Simulation summary

Compound; Space group; Method; Result
Rb2CrO3; C2/c, No. 15; r²SCAN+U; mean atomic volume 17.0 A^3/atom
KMnSbI6; P312, No. 149; r²SCAN+U+rVV10; magnitude of m_s(Mn) with SOC 4.62 Bohr magnetons
Sr2Ag4Zn3; Fmmm; r²SCAN; "n(Ag 4d) per atom summed over filled states 9.9; Ag 4d-band center vs. E_F (occupied states) -5.07 eV; n(Zn 3d) per atom summed over filled states 10; Zn 3d-band center vs. E_F (occupied states) -7.49 eV"
RbLi2YCl6; R-3; r²SCAN+rVV10; "electron effective mass m_n* (density of states) 8.5 m0; N_c at room temperature 6.3e+20 per cm³; energy separation to the next conduction band 0.01 eV; hole effective mass m_h* 4.1 m0; valence band DOS mass 8.7 m0; N_v at room temperature 6.4e+20 per cm³"
LaCoPdGe2; I-4m2; r²SCAN; "slope of ln(magnetic moment) vs. ln(volume) 0.74; B 108 GPa"
TlPbNpCl6; P-31c, No. 163; r²SCAN+U; "magnitude of the Cl quadrupole coupling constant 9.48 MHz; position of the highest-frequency peak in the chlorine NQR spectrum 4.94 MHz"
K2Mg2BiSb; P4mm, No. 99; r²SCAN+rVV10; calculated energy band gap 1.42 eV
CuReF6; Cc, No. 9; HSE; calculated lowest direct bandgap 2.19 eV
Sn4SbSe3; I4/mmm, No. 139; r²SCAN+rVV10; "real permittivity ε′ at 633 nm -0.71; imaginary dielectric function ε_2(633 nm) 33"
CoNi2Zn; Cmmm, No. 65; r²SCAN; electronic DOS at the Fermi energy 0.66 per eV per atom
EuIr4In2Ge4; I-42m, No. 121; r²SCAN; "distance to the convex hull 0.0 meV atom⁻¹; energy of cohesion 5.20 eV per atom; D_calc 11.4 g/cm3; SOC-corrected formation energy -0.543 eV per atom"
epsilon-Au3In; -; r²SCAN; "stiffness matrix element C44 19.1 GPa; stiffness matrix element C55 28.3 GPa; stiffness matrix element C66 27.1 GPa"
Pt3Si; I4/mcm; r²SCAN; ρλ along the worst axis 43.8 ×10⁻¹⁶ Ω m²
Ca2Ni2Al; C2/c, No. 15; r²SCAN; "principal component of the electric field gradient at the calcium site 3.01 ×10²¹ V/m²; asymmetry parameter of the electric field gradient at Ca 0.84; magnitude of the Ca quadrupole coupling constant 2.97 MHz; position of the highest-frequency peak in the calcium NQR spectrum 0.588 MHz; principal component of the electric field gradient at the nickel site -3.18 ×10²¹ V/m²; asymmetry parameter of the electric field gradient at Ni 0.27"
Fe7InN2; Fm-3m, No. 225; r²SCAN; B 189 GPa
Ba2LaTaO6; Fm-3m; r²SCAN; position of the highest-frequency peak in the oxygen NQR spectrum 0.384 MHz
Ca2Ag2Sn; C2/c; r²SCAN; "stiffness matrix element C44 27.4 GPa; stiffness matrix element C55 32.6 GPa; stiffness matrix element C66 16.9 GPa; stiffness matrix element C15 -13.8 GPa; stiffness matrix element C25 7.7 GPa; stiffness matrix element C35 -7.1 GPa"
Y3CoZn; P-1, No. 2; r²SCAN; formation energy per atom -0.14 eV per atom
Ba2SrAlO; P4/mmm; r²SCAN+rVV10; "CIELAB lightness L* 69; a* coordinate in CIELAB color space -2; CIELAB yellow-blue coordinate b* 3; C*_ab 4"
Cs2SnGe3O9; P6_3/m, No. 176; HSE; "calculated lowest direct bandgap 4.88 eV; calculated band-gap energy (incl. SOC) 4.70 eV; calculated lowest direct bandgap including spin-orbit interaction 4.87 eV"
Y2Ti4Co3N3; C2/c, No. 15; r²SCAN; "n(Y 4d) per atom summed over filled states 2.1; Y 4d-band center vs. E_F (occupied states) -2.65 eV; n(Ti 3d) per atom summed over filled states 2.7; Ti 3d-band center vs. E_F (occupied states) -2.55 eV; n(Co 3d) per atom summed over filled states 7.8; Co 3d-band center vs. E_F (occupied states) -2.26 eV"
Ba5OSe4; I4, No. 79; r²SCAN+rVV10 shifted to the HSE06 gap; "RI (long-wavelength limit) 2.17; electronic contribution to the dielectric constant 4.69; real refractive index (589 nm) 2.28; Δn (long-wavelength limit) 0.009; 589 nm birefringence 0.007; Abbe number V_d 12"
Ra(OH)2·H2O; Pmc2_1, No. 26; r²SCAN+rVV10; "electron effective mass parallel to the layers 0.42 m0; electron effective mass m_n* (density of states) 0.41 m0; N_c at room temperature 6.6e+18 per cm³; energy separation to the next conduction band 1.56 eV; hole effective mass m_h* 1.8 m0; effective hole mass in the layer plane 1.4 m0"
BaCu2Sb2; C2/m, No. 12; r²SCAN; "magnitude of the Cu quadrupole coupling constant 9.11 MHz; position of the highest-frequency peak in the copper NQR spectrum 4.56 MHz; principal component of the electric field gradient at the antimony site 26.1 ×10²¹ V/m²; asymmetry parameter of the electric field gradient at Sb 0.24; magnitude of the Sb quadrupole coupling constant 342 MHz; position of the highest-frequency peak in the antimony NQR spectrum 102 MHz"